crystal	symmetry	case	method	result
Ti2CaO4	#63	-	r2SCAN+U	fully quasiharmonic direction-averaged coefficient of linear thermal expansion at 300 K (r²SCAN+U) 8.4 ×10⁻⁶ K⁻¹; fraction of the positive contribution to thermal expansion canceled by modes with negative Grüneisen parameters at 300 K (r2SCAN+U) 0.00 %
Ti3MgN4	#65	-	r²SCAN	width of the photon-energy range with indefinite permittivity 0.00 eV; chroma 10; L* value 50.8; redness (a*) 1; yellowness (b*) -10; lowest of the three principal plasma energies 4.97 eV
La3CuO6	P2/m	-	r2SCAN+U	calculated band gap 1.10 eV
InLaS3	#62	temperature: 300	r2SCAN+rVV10	largest principal value of the r2SCAN BTE lattice thermal conductivity tensor at 300 K 2.70 W/m-K; Tr(κ_L)/3 of the isotopically pure material at 300 K (BTE, r2SCAN functional) 2.20 W/m-K; τ_4ph⁻¹/τ_tot⁻¹ for heat-carrying modes (r2SCAN-BTE, T = 300 K) 5.1 %; cutoff MFP giving half of the total lattice thermal conductivity at 300 K by the BTE with the r2SCAN meta-GGA 22.4 nm; κ_L along a at 300 K (BTE, r2SCAN) 1.90 W/m-K; κ_ph(300 K) parallel to b from the Peierls–Boltzmann equation at the r²SCAN level 2.70 W/m-K
Fe11Mn13O32	#2	-	r2SCAN+U	maximum local magnetic moment 3.97 μ_B; μ_0M 0.09 T; magnetic energy difference ΔE = E_other − E_FM (lowest-energy other order) -129 meV per magnetic atom
Cd4Er	#74	(105) face	r²SCAN	surface energy 0.80 J m-2
Gd3CuO6	P-1	(2-11) surface	r2SCAN+U	surface energy 0.90 J m-2
Sc2InSn3	I41/amd	-	r²SCAN	net magnetization 0.00 μ_B/atom
NiSrTeO6	#149	-	r2SCAN+rVV10	net magnetization 0.00 μ_B/atom
Sr2SiS4	P21	-	r²SCAN	high-frequency dielectric constant ε_∞ (r2SCAN) 4.34
Ta5Re3	Im-3m	spin-orbit: if heavy	Ziman's formula (on r2SCAN's electron-phonon coupling, with PBEsol's spin-orbit correction)	relative increase in electron-phonon resistivity with temperature at 300 K in r²SCAN (spin-orbit correction included, if any) 0.365 % per K
Zn4SrGe2	#65	-	r²SCAN	calculated band gap 0.00 eV